Calculated properties

compound & symmetry & system & theory & remark & result \\
\hline
AuAl$_2$ & Fm$\bar{3}$m & Li impurity, Δμ$_i$ ≤ 0 and vacancy E$_f$ ≥ 0 as the only bounds on the rich limits, no limits from other compounds & PBEsol on r²SCAN geometries & the same calculation in r2SCAN missed its lab check & Au-rich equilibrium activation enthalpy of diffusion via V_Al, with its most stable site as the zero of energy 2.18 eV; equilibrium activation energy for diffusion by the Al vacancy mechanism, relative to its most stable site (Al-rich limit) 2.86 eV \\
NiAl & Pm$\bar{3}$m & Re impurity, Δμ$_i$ ≤ 0 and vacancy E$_f$ ≥ 0 as the only bounds on the rich limits, no limits from other compounds & r2SCAN & this method missed its lab check; this route is in doubt & Ni-rich equilibrium activation enthalpy of diffusion via V_Al, with its most stable site as the zero of energy 2.98 eV; equilibrium activation energy for diffusion by the Al vacancy mechanism, relative to its most stable site (Al-rich limit) 6.15 eV \\
PtAl$_2$ & Fm$\bar{3}$m & Na impurity, Δμ$_i$ ≤ 0 and vacancy E$_f$ ≥ 0 as the only bounds on the rich limits, no limits from other compounds & optB86b-vdW on r²SCAN geometries & the same calculation in r2SCAN missed its lab check & Pt-rich equilibrium activation enthalpy of diffusion via V_Al, with its most stable site as the zero of energy 1.61 eV; equilibrium activation energy for diffusion by the Al vacancy mechanism, relative to its most stable site (Al-rich limit) 2.93 eV \\